DFT results

Co2Ni3Pt3Al4 [No. 6] | EAM (force field) (remark: doubtful: it relaxed to a cell whose proportions differ from the given one's by over 8%) | V/N: 13.5 Å³ per atom
ordered Na0.5K2.5P [No. 156] | PBEsol+D3(BJ) | V/N: 30.4 Å³ per atom
ScGe2SbTe5 [No. 156] | r2SCAN+rVV10 | harmonic average of the effective mass of holes over crystal directions: 0.117 m0
C2H6Br2SSe [No. 14] | HSE06+D3(BJ) | calculated energy gap: 3.41 eV